Relaxed structures from a DFT study of these cases:
- a 2-atom Pd cluster on α-cristobalite SiO2(101) with 2.4 OSiMe3 and 2.4 OH per nm²
- a single Pd adatom on α-cristobalite SiO2(101) with 2.4 OSiMe3 and 2.4 OH per nm²
- a 3-atom Pd cluster on α-cristobalite SiO2(101) with 2.4 OSiMe3 and 2.4 OH per nm²
- a 4-atom Pd cluster on α-cristobalite SiO2(101) with 2.4 OSiMe3 and 2.4 OH per nm²
- a 5-atom Pd cluster on α-cristobalite SiO2(101) with 2.4 OSiMe3 and 2.4 OH per nm²
- a 6-atom Pd cluster on α-cristobalite SiO2(101) with 2.4 OSiMe3 and 2.4 OH per nm²

They can include metastable forms and reference structures, such as a clean host or a free molecule. Learned potentials proposed many of the starting structures, and made any amorphous part.

A slab (C12H48O64Pd2Si36), relaxed in rev-vdW-DF2 with the first 40 atoms held:
162
Lattice="12.8567 0 0 -2.0524 12.6918 0 0 0 30.6" pbc="T T F"
H 7.08 2.814 2
H 3.353 5.987 2
H -0.375 9.16 2
H 8.755 12.333 2
H 1.73 0.184 2.474
H 10.859 3.357 2.474
H 7.132 6.53 2.474
H 3.405 9.703 2.474
O 5.86 1.102 3.332
O 2.133 4.275 3.332
O 11.262 7.448 3.332
O 7.535 10.621 3.332
Si 6.589 2.542 3.355
Si 2.862 5.715 3.355
Si -0.866 8.888 3.355
Si 8.264 12.061 3.355
Si 2.254 0.294 3.843
O 9.266 0.518 3.774
Si 11.383 3.467 3.843
O 5.539 3.691 3.774
Si 7.656 6.64 3.843
O 1.812 6.864 3.774
Si 3.929 9.813 3.843
O 10.942 10.037 3.774
O 0 2.816 3.898
O 9.129 5.989 3.898
O 5.402 9.162 3.898
O 1.675 12.335 3.898
Si 5.232 0.017 4.345
O 2.383 1.84 4.29
Si 1.505 3.19 4.345
O 11.512 5.013 4.29
Si 10.634 6.363 4.345
O 7.785 8.186 4.29
Si 6.907 9.536 4.345
O 4.058 11.358 4.29
O 7.806 2.577 4.414
O 4.078 5.75 4.414
O 0.351 8.923 4.414
O 9.48 12.096 4.414
Si 9.106 1.72 4.846
O 10.417 2.676 4.893
Si 5.376 4.884 4.866
O 6.688 5.844 4.894
Si 1.651 8.065 4.857
O 2.964 9.019 4.892
Si 10.778 11.232 4.875
O -0.766 12.191 4.892
O 5.324 0.635 5.846
O 10.658 7.003 5.848
O 1.524 3.82 5.858
O 6.91 10.166 5.857
O 8.885 1.088 6.316
O 5.165 4.237 6.343
O 1.431 7.457 6.341
O 10.566 10.645 6.378
O 2.047 11.458 7.246
Si 4.796 0.233 7.325
O 0.42 1.928 7.302
O 9.519 5.137 7.284
O 5.827 8.287 7.328
Si 1.074 3.414 7.367
Si 10.188 6.618 7.357
Si 6.451 9.783 7.374
O 11.081 0.519 7.745
O 3.626 6.883 7.745
Si 9.599 1.177 7.765
O 3.678 1.325 7.766
O 7.34 3.657 7.805
Si 5.844 4.304 7.821
Si 2.143 7.534 7.8
O -0.137 10.056 7.834
O 9.096 7.684 7.91
Si -1.632 10.69 7.871
O 5.342 10.831 7.946
O -0.042 4.441 7.965
Si 12.55 0.901 8.338
O 9.751 2.713 8.282
Si 8.839 4.067 8.295
O 5.971 5.837 8.328
Si 5.112 7.223 8.33
Si 1.374 10.432 8.323
O 6.002 0.294 8.416
O 2.333 3.482 8.396
O 11.463 6.655 8.366
O 2.236 9.058 8.358
O 7.718 9.877 8.388
O -1.497 12.22 8.433
O 8.662 0.346 8.78
Si 3.58 2.539 8.843
O 1.236 6.654 8.813
O 4.941 3.432 8.859
Si -0.129 5.78 8.891
Si 8.936 8.947 8.928
O 10.3 9.84 8.901
Si 5.256 12.142 8.908
O 8.852 4.727 9.788
O 5.092 7.879 9.814
O 1.407 11.057 9.834
O 12.483 1.525 9.852
H 12.12 2.424 9.935
H 1.049 11.954 9.95
O 3.332 1.866 10.293
H 8.137 4.452 10.393
O 8.634 8.457 10.437
O -0.299 5.411 10.469
H 4.686 7.313 10.537
H -0.098 8.593 10.483
O 5.162 11.844 10.502
H 7.187 2.142 10.742
H 8.96 2.118 10.88
H 8.245 12.218 10.86
H 11.104 8.161 10.961
H 2.309 6.524 11.18
C -0.708 8.167 11.294
C 8.027 1.832 11.386
H 6.956 6.119 11.362
H 5.988 9.617 11.46
Si 5.965 12.669 11.731
H 1.513 3.797 11.779
Si -0.078 6.473 11.755
C 7.76 12.144 11.845
Si 3.188 1.991 11.94
Si 8.005 8.187 11.946
H 4.461 3.978 12.018
H 8.668 5.763 12.017
Pd 3.956 5.951 12
H 0.746 2.236 12.159
H 5.591 2.389 12.196
Pd 6.201 4.629 12.194
C 7.739 6.326 12.177
C 1.757 6.704 12.16
H -0.623 8.853 12.152
H 7.891 11.123 12.219
H 7.969 2.399 12.332
C 6.353 8.995 12.287
H 0.234 12.41 12.319
H 2.012 12.364 12.281
C 1.612 2.88 12.377
H 10.349 0.133 12.526
C 4.705 2.943 12.548
H 1.912 7.747 12.477
H 5.592 8.211 12.46
C 3.199 0.254 12.628
H 10.807 5.588 12.979
H 2.061 6.014 12.981
H 9.638 9.742 13.013
C 11.88 5.698 13.199
H 7.369 6.226 13.22
C 9.268 8.726 13.222
H 6.411 9.606 13.2
H 10.136 8.055 13.258
C 5.017 12.311 13.305
H 6.146 0.214 13.362
H 1.588 3.155 13.443
H -0.573 4.696 13.41
H 4.737 11.251 13.368
H 4.691 3.037 13.644
H 3.215 0.271 13.729
H -0.872 6.306 14.11
H 8.801 8.733 14.219
H 5.628 12.559 14.188

A slab (C12H48O64Pd2Si36), relaxed in PBEsol with the first 40 atoms held:
162
Lattice="12.8567 0 0 -2.0524 12.6918 0 0 0 30.6" pbc="T T F"
H 7.08 2.814 2
H 3.353 5.987 2
H -0.375 9.16 2
H 8.755 12.333 2
H 1.73 0.184 2.474
H 10.859 3.357 2.474
H 7.132 6.53 2.474
H 3.405 9.703 2.474
O 5.86 1.102 3.332
O 2.133 4.275 3.332
O 11.262 7.448 3.332
O 7.535 10.621 3.332
Si 6.589 2.542 3.355
Si 2.862 5.715 3.355
Si -0.866 8.888 3.355
Si 8.264 12.061 3.355
Si 2.254 0.294 3.843
O 9.266 0.518 3.774
Si 11.383 3.467 3.843
O 5.539 3.691 3.774
Si 7.656 6.64 3.843
O 1.812 6.864 3.774
Si 3.929 9.813 3.843
O 10.942 10.037 3.774
O 0 2.816 3.898
O 9.129 5.989 3.898
O 5.402 9.162 3.898
O 1.675 12.335 3.898
Si 5.232 0.017 4.345
O 2.383 1.84 4.29
Si 1.505 3.19 4.345
O 11.512 5.013 4.29
Si 10.634 6.363 4.345
O 7.785 8.186 4.29
Si 6.907 9.536 4.345
O 4.058 11.358 4.29
O 7.806 2.577 4.414
O 4.078 5.75 4.414
O 0.351 8.923 4.414
O 9.48 12.096 4.414
Si 9.1 1.722 4.845
Si 1.653 8.067 4.845
Si 10.783 11.239 4.848
O 10.418 2.665 4.883
Si 5.376 4.886 4.87
O 6.687 5.843 4.881
O 2.962 9.018 4.882
O -0.768 12.195 4.882
O 5.293 0.62 5.855
O 1.563 3.803 5.865
O 10.677 6.964 5.861
O 6.934 10.134 5.868
O 8.813 1.148 6.329
O 1.43 7.45 6.32
O 10.588 10.627 6.332
O 5.176 4.293 6.37
O 0.596 1.802 7.214
O 9.656 4.972 7.235
O 5.997 8.159 7.32
O 2.357 11.318 7.32
Si 4.968 0.144 7.375
O 11.114 0.631 7.447
Si 1.198 3.303 7.369
Si 10.303 6.456 7.357
Si 6.606 9.659 7.388
O 3.701 6.916 7.615
O 0.008 10.193 7.647
Si 9.608 1.149 7.734
O 7.374 3.733 7.748
Si 2.185 7.464 7.751
Si -1.535 10.629 7.776
Si 5.855 4.289 7.851
O 3.839 1.122 7.998
O 9.18 7.419 8.031
O 0.059 4.247 8.052
O 5.5 10.62 8.095
Si 12.523 0.905 8.188
O 6.297 0.234 8.302
Si 8.867 4.032 8.305
O 11.604 6.486 8.321
Si 5.14 7.198 8.314
O 7.937 9.715 8.316
Si 1.479 10.389 8.328
O 9.665 2.622 8.424
O 2.464 3.318 8.375
O 2.233 8.947 8.392
O -1.646 12.152 8.398
O 5.919 5.788 8.483
O 1.375 6.47 8.73
O 10.544 9.582 8.724
O 8.896 0.13 8.756
O 5.025 3.335 8.863
Si -0.001 5.635 8.909
Si 9.139 8.796 8.896
Si 5.44 12.022 8.924
Si 3.684 2.417 8.963
O 12.327 1.562 9.662
H 11.922 2.449 9.689
O 8.886 4.679 9.801
O 5.014 7.828 9.813
O 1.427 11.007 9.817
H 8.518 5.574 9.888
H 4.621 8.715 9.876
H 0.482 11.185 10.172
O 8.947 8.439 10.449
O 3.43 1.951 10.483
O -0.158 5.35 10.494
Pd -1.423 11.691 10.517
O 5.246 11.75 10.505
H 7.786 2.219 10.588
H 0.799 8.471 10.738
H 2.825 6.144 10.948
H 6.091 1.87 11.007
H -0.915 8.204 11.116
H 10.069 0.272 11.274
C 7.128 1.808 11.369
C 0.111 8.041 11.484
H 1.006 3.366 11.653
H -0.104 12.339 11.662
Si 7.641 0.073 11.807
Si 0.476 6.239 11.785
H 0.454 1.689 11.866
C 2.319 5.977 11.911
H 6.758 10.051 11.902
H 10.2 10.62 11.885
Si 2.89 1.768 12.046
H 6.352 8.332 12.05
Si 8.78 8.606 12.088
C 9.471 0.082 12.179
C 1.173 2.444 12.229
H 7.225 2.471 12.244
H 2.568 4.966 12.268
H 9.939 6.426 12.29
H 0.231 8.643 12.404
C 7.027 9.12 12.422
H 1.587 12.028 12.403
C 0.683 12.638 12.525
H 8.203 6.272 12.63
H 2.737 6.699 12.633
H 7.77 11.836 12.632
H 4.357 3.62 12.838
C 9.087 6.91 12.79
C 9.989 9.902 12.773
H 9.687 0.896 12.892
Pd -0.962 11.156 12.93
H 10.919 9.381 13.144
H 3.549 12.111 13.079
H 5.062 2.033 13.23
C 4.119 2.599 13.174
H 0.959 2.646 13.291
C -0.327 5.606 13.346
C 4.635 12.08 13.255
H -0.344 4.506 13.361
H 4.917 11.032 13.445
H 11.499 5.963 13.479
H 6.841 9.253 13.5
H 9.481 10.439 13.592
H 0.31 12.625 13.592
H 9.288 6.935 13.872
H 3.7 2.661 14.192
H 0.26 5.946 14.215
H 4.848 12.659 14.168

A slab (C12H48O64Pd2Si36), relaxed in rev-vdW-DF2 with the first 40 atoms held:
162
Lattice="12.8567 0 0 -2.0524 12.6918 0 0 0 30.6" pbc="T T F"
H 7.08 2.814 2
H 3.353 5.987 2
H -0.375 9.16 2
H 8.755 12.333 2
H 1.73 0.184 2.474
H 10.859 3.357 2.474
H 7.132 6.53 2.474
H 3.405 9.703 2.474
O 5.86 1.102 3.332
O 2.133 4.275 3.332
O 11.262 7.448 3.332
O 7.535 10.621 3.332
Si 6.589 2.542 3.355
Si 2.862 5.715 3.355
Si -0.866 8.888 3.355
Si 8.264 12.061 3.355
Si 2.254 0.294 3.843
O 9.266 0.518 3.774
Si 11.383 3.467 3.843
O 5.539 3.691 3.774
Si 7.656 6.64 3.843
O 1.812 6.864 3.774
Si 3.929 9.813 3.843
O 10.942 10.037 3.774
O 0 2.816 3.898
O 9.129 5.989 3.898
O 5.402 9.162 3.898
O 1.675 12.335 3.898
Si 5.232 0.017 4.345
O 2.383 1.84 4.29
Si 1.505 3.19 4.345
O 11.512 5.013 4.29
Si 10.634 6.363 4.345
O 7.785 8.186 4.29
Si 6.907 9.536 4.345
O 4.058 11.358 4.29
O 7.806 2.577 4.414
O 4.078 5.75 4.414
O 0.351 8.923 4.414
O 9.48 12.096 4.414
Si 9.099 1.72 4.851
O 10.42 2.665 4.893
Si 5.375 4.883 4.877
O 6.689 5.842 4.892
Si 1.651 8.065 4.851
O 2.965 9.017 4.891
Si 10.781 11.236 4.856
O -0.765 12.193 4.892
O 5.29 0.635 5.853
O 1.554 3.814 5.864
O 10.681 6.977 5.857
O 6.932 10.143 5.871
O 8.814 1.127 6.331
O 1.42 7.439 6.323
O 10.579 10.611 6.338
O 5.169 4.275 6.374
O 0.55 1.813 7.2
O 9.612 4.986 7.218
Si 10.259 6.475 7.344
O 5.95 8.167 7.306
O 2.297 11.333 7.285
Si 4.915 0.162 7.365
Si 1.151 3.319 7.363
Si 6.558 9.672 7.386
O 11.1 0.569 7.498
O 3.68 6.867 7.639
Si 9.598 1.128 7.746
O -0.017 10.126 7.686
O 7.359 3.688 7.776
Si 2.171 7.45 7.759
Si -1.552 10.613 7.791
Si 5.843 4.271 7.861
O 3.773 1.151 7.957
O -0.002 4.274 8.017
O 9.12 7.458 7.963
O 5.434 10.643 8.06
Si 12.527 0.883 8.199
O 6.221 0.248 8.332
Si 8.862 4.021 8.302
O 11.539 6.514 8.344
Si 5.129 7.184 8.315
Si 1.471 10.38 8.319
O 9.689 2.62 8.403
O 2.4 3.344 8.397
O 2.257 8.948 8.381
O 7.864 9.735 8.359
O -1.605 12.146 8.401
O 5.937 5.783 8.471
O 1.324 6.484 8.736
O 8.835 0.144 8.768
O 10.483 9.603 8.751
O 4.977 3.344 8.874
Si -0.059 5.647 8.903
Si 9.08 8.797 8.892
Si 5.378 12.027 8.924
Si 3.629 2.428 8.957
O 12.36 1.556 9.675
H 11.894 2.412 9.721
O 8.902 4.67 9.802
O 5.01 7.815 9.819
O 1.446 11.032 9.802
H 8.498 5.546 9.917
H 4.585 8.687 9.898
H 0.521 11.186 10.19
O 8.899 8.353 10.428
O 3.373 1.926 10.468
H 7.807 2.204 10.543
O -0.205 5.352 10.492
O 5.203 11.736 10.508
H 0.87 8.47 10.645
Pd -1.469 11.63 10.589
H 2.784 6.014 10.928
H -0.869 8.273 10.95
H 6.113 1.881 10.974
H 10.074 0.146 11.204
C 7.15 1.814 11.334
C 0.134 8.09 11.368
H 0.949 3.359 11.579
H 6.726 9.998 11.749
Si 7.645 0.072 11.795
Si 0.439 6.286 11.752
H -0.165 12.35 11.774
C 2.283 5.983 11.906
H 0.393 1.73 12.004
Si 2.852 1.801 12.045
C 9.49 0.05 12.133
H 6.208 8.336 12.074
Si 8.658 8.458 12.067
H 10.223 10.371 12.067
C 1.137 2.505 12.243
H 7.258 2.491 12.196
H 9.637 6.172 12.263
H 0.232 8.714 12.274
H 2.506 5.018 12.381
C 6.937 9.11 12.361
H 1.554 12.072 12.436
H 7.873 6.148 12.466
H 2.732 6.772 12.532
C 0.652 12.678 12.577
H 4.385 3.65 12.735
C 8.79 6.709 12.713
H 7.775 11.836 12.655
H 9.749 0.912 12.77
C 9.965 9.592 12.87
Pd -1.006 11.107 13.038
C 4.113 2.66 13.134
H 3.557 12.16 13.1
H 5.034 2.07 13.224
H 10.843 8.984 13.159
H 0.981 2.828 13.284
C -0.413 5.768 13.336
C 4.642 12.119 13.271
H -0.464 4.674 13.427
H 11.422 6.162 13.414
H 6.776 9.366 13.42
H 4.909 11.073 13.483
H 2.385 0.004 13.649
H 8.908 6.684 13.808
H 9.514 10.067 13.755
H 3.701 2.8 14.145
H 6.918 0.023 14.17
H 0.16 6.152 14.196

A slab (C12H48O64Pd3Si36), relaxed in r2SCAN+rVV10 with the first 40 atoms held:
163
Lattice="12.8567 0 0 -2.0524 12.6918 0 0 0 30.6" pbc="T T F"
H 7.08 2.814 2
H 3.353 5.987 2
H -0.375 9.16 2
H 8.755 12.333 2
H 1.73 0.184 2.474
H 10.859 3.357 2.474
H 7.132 6.53 2.474
H 3.405 9.703 2.474
O 5.86 1.102 3.332
O 2.133 4.275 3.332
O 11.262 7.448 3.332
O 7.535 10.621 3.332
Si 6.589 2.542 3.355
Si 2.862 5.715 3.355
Si -0.866 8.888 3.355
Si 8.264 12.061 3.355
Si 2.254 0.294 3.843
O 9.266 0.518 3.774
Si 11.383 3.467 3.843
O 5.539 3.691 3.774
Si 7.656 6.64 3.843
O 1.812 6.864 3.774
Si 3.929 9.813 3.843
O 10.942 10.037 3.774
O 0 2.816 3.898
O 9.129 5.989 3.898
O 5.402 9.162 3.898
O 1.675 12.335 3.898
Si 5.232 0.017 4.345
O 2.383 1.84 4.29
Si 1.505 3.19 4.345
O 11.512 5.013 4.29
Si 10.634 6.363 4.345
O 7.785 8.186 4.29
Si 6.907 9.536 4.345
O 4.058 11.358 4.29
O 7.806 2.577 4.414
O 4.078 5.75 4.414
O 0.351 8.923 4.414
O 9.48 12.096 4.414
Si 9.105 1.726 4.83
Si 1.648 8.067 4.837
O 10.413 2.671 4.867
Si 5.377 4.892 4.851
O 6.682 5.845 4.865
O 2.955 9.017 4.868
Si 10.778 11.234 4.855
O -0.774 12.189 4.866
O 5.24 0.617 5.846
O 1.55 3.818 5.838
O 10.701 6.992 5.83
O 6.926 10.151 5.855
O 8.879 1.137 6.306
O 5.19 4.302 6.343
O 1.424 7.448 6.305
O 10.582 10.641 6.345
O 9.578 5.067 7.191
O 0.54 1.869 7.252
Si 1.131 3.372 7.331
Si 10.238 6.542 7.307
O 5.824 8.255 7.254
Si 4.833 0.222 7.36
Si 6.498 9.72 7.357
O 2.136 11.432 7.362
O 11.12 0.617 7.61
Si 9.621 1.185 7.732
O 3.621 6.89 7.683
O 7.361 3.765 7.777
Si 5.859 4.356 7.816
Si 2.124 7.487 7.755
O 9.129 7.577 7.846
O -0.119 10.082 7.785
Si -1.627 10.662 7.831
O 3.763 1.286 7.927
O -0.016 4.357 7.91
O 5.406 10.735 7.996
Si 12.578 0.891 8.248
O 6.154 0.291 8.286
O 9.688 2.687 8.334
O 2.385 3.465 8.337
Si 8.87 4.081 8.265
O 11.496 6.561 8.318
Si 5.084 7.24 8.274
O 2.211 8.998 8.322
Si 1.372 10.388 8.334
O 5.942 5.876 8.375
O 7.76 9.733 8.364
O -1.563 12.178 8.401
O 8.774 0.241 8.712
O 1.246 6.568 8.74
O 4.967 3.472 8.822
Si -0.105 5.686 8.835
O 10.35 9.726 8.804
Si 5.338 12.111 8.845
Si 3.622 2.578 8.89
Si 9.007 8.831 8.868
O 12.479 1.576 9.73
H 12.184 2.492 9.789
O 8.947 4.708 9.758
O 5.018 7.856 9.778
O 1.369 11.001 9.83
H 8.497 5.541 9.931
H 4.55 8.688 9.896
H 7.331 2.284 10.159
O 8.768 8.219 10.329
O 3.364 2.142 10.403
O -0.281 5.255 10.375
H 0.608 10.829 10.408
O 5.168 11.867 10.433
H 0.187 8.334 10.637
H 11.331 8.049 10.947
H 9.727 1.45 11.045
H 5.825 1.898 10.975
C 6.906 1.945 11.106
H 6.631 6.255 11.138
H 6.459 9.868 11.155
H 7.869 12.309 11.166
H 2.355 6.506 11.418
C -0.525 7.932 11.365
H -0.069 12.501 11.406
H 0.921 3.407 11.505
Pd 9.677 12.554 11.491
Si 7.63 0.306 11.593
C 9.502 0.564 11.643
Si -0.063 6.17 11.758
Si 8.098 8.141 11.844
H 7.127 2.714 11.85
Si 2.861 1.923 11.954
H 8.068 5.637 11.988
C 7.327 6.439 11.961
C 6.743 9.406 12.101
H 1.586 12.21 12.094
C 2.717 0.082 12.238
H 0.412 1.852 12.179
C 1.172 2.641 12.239
C 1.735 6.167 12.253
H -0.472 8.571 12.255
Pd -1.114 11.267 12.269
H 5.852 8.931 12.524
H 2.099 5.19 12.571
Pd 9.405 10.333 12.563
H 9.829 0.701 12.68
H 10.683 5.274 12.669
H 4.362 3.699 12.793
H 7.036 10.215 12.783
H 6.748 6.368 12.887
C 11.709 5.361 13.036
H 10.13 7.377 12.978
C 4.106 2.685 13.111
H 1.888 6.866 13.08
H 3.817 12.256 13.133
H 5.032 2.113 13.169
H 1.113 3.085 13.235
H 12.064 4.35 13.242
C 9.386 8.131 13.229
C 4.898 12.394 13.211
H 0.257 12.62 13.254
H 5.332 11.442 13.516
H 10.042 9.003 13.588
H 7.138 0.429 14.005
H 11.692 5.911 13.979
H 3.685 2.744 14.117
H 8.868 7.818 14.141

A slab (C12H48O64Pd3Si36), relaxed in r2SCAN+rVV10 with the first 40 atoms held:
163
Lattice="12.8567 0 0 -2.0524 12.6918 0 0 0 30.6" pbc="T T F"
H 7.08 2.814 2
H 3.353 5.987 2
H -0.375 9.16 2
H 8.755 12.333 2
H 1.73 0.184 2.474
H 10.859 3.357 2.474
H 7.132 6.53 2.474
H 3.405 9.703 2.474
O 5.86 1.102 3.332
O 2.133 4.275 3.332
O 11.262 7.448 3.332
O 7.535 10.621 3.332
Si 6.589 2.542 3.355
Si 2.862 5.715 3.355
Si -0.866 8.888 3.355
Si 8.264 12.061 3.355
Si 2.254 0.294 3.843
O 9.266 0.518 3.774
Si 11.383 3.467 3.843
O 5.539 3.691 3.774
Si 7.656 6.64 3.843
O 1.812 6.864 3.774
Si 3.929 9.813 3.843
O 10.942 10.037 3.774
O 0 2.816 3.898
O 9.129 5.989 3.898
O 5.402 9.162 3.898
O 1.675 12.335 3.898
Si 5.232 0.017 4.345
O 2.383 1.84 4.29
Si 1.505 3.19 4.345
O 11.512 5.013 4.29
Si 10.634 6.363 4.345
O 7.785 8.186 4.29
Si 6.907 9.536 4.345
O 4.058 11.358 4.29
O 7.806 2.577 4.414
O 4.078 5.75 4.414
O 0.351 8.923 4.414
O 9.48 12.096 4.414
Si 9.107 1.716 4.845
Si 5.374 4.892 4.846
Si 1.649 8.072 4.833
Si 10.776 11.232 4.846
O 10.404 2.68 4.866
O 6.682 5.842 4.868
O 2.958 9.017 4.865
O -0.777 12.189 4.865
O 5.282 0.646 5.836
O 10.695 7.005 5.826
O 6.966 10.158 5.839
O 1.476 3.813 5.852
O 8.946 1.083 6.318
O 5.154 4.309 6.335
O 1.423 7.496 6.316
O 10.57 10.573 6.305
O 2.019 11.481 7.202
Si 4.781 0.239 7.317
O 0.35 1.997 7.342
O 9.495 5.202 7.266
Si 10.213 6.651 7.319
O 5.844 8.296 7.274
Si 6.493 9.775 7.331
Si 1.044 3.448 7.375
O 7.315 3.778 7.75
O 3.617 6.956 7.669
Si 9.59 1.196 7.799
O 3.698 1.31 7.849
Si 5.813 4.368 7.808
Si 2.136 7.585 7.756
O 9.133 7.734 7.822
O -0.127 10.024 7.77
Si -1.607 10.68 7.768
O 5.385 10.835 7.837
O 11.072 0.573 7.875
O -0.002 4.512 8.014
O 9.676 2.757 8.218
Si 8.817 4.107 8.229
O -1.428 12.225 8.168
O 2.349 3.497 8.329
O 11.457 6.677 8.343
Si 5.082 7.275 8.271
O 2.254 9.104 8.313
Si 1.357 10.452 8.264
O 6.013 0.249 8.36
Si 12.596 0.878 8.351
O 5.905 5.888 8.365
O 7.715 9.846 8.383
O 8.618 0.37 8.783
Si 3.575 2.581 8.84
O 4.931 3.467 8.81
O 1.239 6.723 8.767
O 10.308 9.896 8.822
Si 5.264 12.106 8.832
Si -0.119 5.859 8.899
Si 8.985 8.967 8.863
O 8.814 4.67 9.777
O 4.999 7.869 9.777
O 1.377 11.095 9.756
O -0.079 1.26 9.894
H 4.666 8.763 9.904
H 0.911 11.928 9.888
H 8.546 5.571 9.992
H 0.042 8.725 10.167
O 3.317 2.058 10.34
O 8.752 8.366 10.33
O 5.112 11.578 10.347
H 12.133 1.831 10.402
O -0.287 5.651 10.501
H 7.455 1.91 10.844
H 11.293 8.463 10.828
H 5.734 1.519 11.015
H 2.479 6.996 11.105
C -0.502 8.45 11.071
H 1.207 4.041 11.238
Pd 9.376 3.181 11.269
H 4.086 4.904 11.384
C 6.706 1.441 11.505
H 6.381 9.769 11.523
Pd 11.81 3.477 11.642
H 7.578 12.563 11.632
Si 0.068 6.798 11.694
H -0.311 9.235 11.807
Si 5.15 12.368 11.812
Si 3.116 2.677 11.865
H 5.337 3.778 11.901
H 7.423 5.956 11.893
Si 8.304 8.258 11.923
C 1.9 6.881 12.022
H 5.838 8.158 11.982
H 0.655 2.493 12.054
C 1.382 3.344 12.063
C 4.309 4.093 12.084
H 9.181 5.887 12.107
C 6.588 8.924 12.181
Pd 10.614 1.398 12.438
H 6.689 2.015 12.434
C 8.279 6.449 12.368
H 9.636 10.246 12.547
H 2.988 11.403 12.467
C 6.894 12.388 12.504
H 2.277 6.01 12.558
H 2.097 7.759 12.645
H 2.754 0.444 12.834
C 3.984 11.433 12.914
H 1.318 3.875 13.015
H 10.485 8.777 13.026
C 9.502 9.241 12.958
H 4.326 10.402 13.034
H 7.212 11.481 13.014
H 4.417 0.971 13.116
C 3.381 1.304 13.083
H 4.254 4.506 13.095
H 8.992 0.543 13.239
H 10.961 6.308 13.151
H 6.472 9.257 13.215
C -0.812 6.306 13.257
H 8.139 6.329 13.446
H -0.527 5.305 13.595
H 3.905 11.879 13.907
H -0.55 7.015 14.049
H 9.111 9.345 13.974
H 3.102 1.635 14.087

A slab (C12H48O64Pd3Si36), relaxed in r2SCAN+rVV10 with the first 40 atoms held:
163
Lattice="12.8567 0 0 -2.0524 12.6918 0 0 0 30.6" pbc="T T F"
H 7.08 2.814 2
H 3.353 5.987 2
H -0.375 9.16 2
H 8.755 12.333 2
H 1.73 0.184 2.474
H 10.859 3.357 2.474
H 7.132 6.53 2.474
H 3.405 9.703 2.474
O 5.86 1.102 3.332
O 2.133 4.275 3.332
O 11.262 7.448 3.332
O 7.535 10.621 3.332
Si 6.589 2.542 3.355
Si 2.862 5.715 3.355
Si -0.866 8.888 3.355
Si 8.264 12.061 3.355
Si 2.254 0.294 3.843
O 9.266 0.518 3.774
Si 11.383 3.467 3.843
O 5.539 3.691 3.774
Si 7.656 6.64 3.843
O 1.812 6.864 3.774
Si 3.929 9.813 3.843
O 10.942 10.037 3.774
O 0 2.816 3.898
O 9.129 5.989 3.898
O 5.402 9.162 3.898
O 1.675 12.335 3.898
Si 5.232 0.017 4.345
O 2.383 1.84 4.29
Si 1.505 3.19 4.345
O 11.512 5.013 4.29
Si 10.634 6.363 4.345
O 7.785 8.186 4.29
Si 6.907 9.536 4.345
O 4.058 11.358 4.29
O 7.806 2.577 4.414
O 4.078 5.75 4.414
O 0.351 8.923 4.414
O 9.48 12.096 4.414
Si 9.101 1.723 4.832
Si 5.378 4.892 4.847
Si 1.649 8.068 4.836
O 10.411 2.67 4.869
O 6.682 5.847 4.866
O 2.957 9.015 4.865
Si 10.78 11.23 4.855
O -0.781 12.198 4.867
O 5.272 0.658 5.829
O 1.508 3.808 5.848
O 10.675 7.003 5.829
O 6.948 10.165 5.839
O 8.859 1.125 6.306
O 5.198 4.3 6.338
O 1.435 7.458 6.31
O 10.626 10.586 6.332
O 2.078 11.486 7.228
Si 4.812 0.255 7.328
O 9.607 5.125 7.283
Si 10.242 6.611 7.332
O 5.847 8.283 7.262
Si 6.493 9.761 7.336
O 0.412 2.005 7.389
Si 1.109 3.462 7.375
O 11.067 0.567 7.628
Si 9.576 1.178 7.743
O 3.643 6.908 7.664
Si 2.169 7.565 7.741
O 7.39 3.781 7.755
Si 5.884 4.363 7.801
Si -1.582 10.674 7.816
O 3.743 1.334 7.873
O 9.137 7.654 7.877
O -0.084 10.079 7.867
O 5.391 10.797 7.898
O 0.037 4.517 7.97
Si 12.522 0.872 8.248
O 2.311 9.091 8.24
O 6.091 0.291 8.314
O 9.725 2.694 8.297
O 2.407 3.522 8.326
Si 8.888 4.079 8.287
O 11.52 6.701 8.312
Si 5.106 7.25 8.263
Si 1.436 10.461 8.311
O -1.51 12.228 8.252
O 5.968 5.887 8.352
O 7.746 9.814 8.352
O 8.699 0.302 8.759
O 5 3.48 8.813
O 1.275 6.733 8.789
O 10.333 9.829 8.828
Si 5.289 12.11 8.842
Si 3.636 2.609 8.858
Si -0.078 5.855 8.871
Si 8.986 8.921 8.876
O 12.359 1.323 9.827
O 8.933 4.613 9.816
O 5.031 7.836 9.776
O 1.596 11.115 9.768
H 4.629 8.7 9.911
H 11.861 2.117 10.05
H 8.4 5.375 10.059
O 3.372 2.157 10.371
O -0.29 5.521 10.435
O 8.742 8.4 10.37
H -0.175 8.546 10.351
H 0.83 11.221 10.387
O 5.117 11.688 10.382
H 7.497 2.142 10.756
H 11.029 8.124 10.892
H 5.83 1.641 11.04
C -0.785 8.211 11.197
Pd 0.807 0.381 11.326
H 9.782 0.422 11.335
H 6.891 6.069 11.299
H 6.359 9.872 11.275
Pd -1.231 10.571 11.267
H 2.247 7.071 11.366
C 6.838 1.623 11.457
H 1.029 3.823 11.456
H 4.025 4.964 11.498
Si -0.133 6.543 11.745
Si 5.37 12.575 11.775
Si 3.185 2.677 11.928
Si 8.073 8.169 11.871
H 5.341 3.897 11.977
H 8.462 5.681 12.059
C 7.617 6.372 12.062
H -0.665 8.906 12.077
C 6.528 9.175 12.095
C 1.414 3.162 12.234
C 4.299 4.151 12.176
C 1.646 6.776 12.229
H 5.651 8.53 12.169
C 7.191 12.655 12.168
H 0.74 2.289 12.317
H 3.946 0.416 12.364
H 6.836 2.199 12.386
H 7.654 11.688 12.361
H 2.091 5.883 12.665
H 3.358 11.528 12.73
Pd 0.385 11.879 12.715
H 10.671 5.68 12.809
H 9.41 0.59 13.049
H 7.11 6.248 13.023
H 1.713 7.58 12.968
H 9.674 9.699 12.991
H 6.605 9.753 13.016
C 3.653 1.248 13.052
C 11.716 5.783 13.107
C 4.362 11.749 13.106
H 1.341 3.682 13.194
H 4.232 4.536 13.197
H 10.174 8.024 13.22
C 9.306 8.68 13.166
H -0.765 4.785 13.337
H 4.803 10.807 13.427
H 2.783 0.974 13.694
H 4.504 1.411 13.716
H 11.753 6.377 14.022
H 4.261 12.39 13.985
H 8.818 8.663 14.145
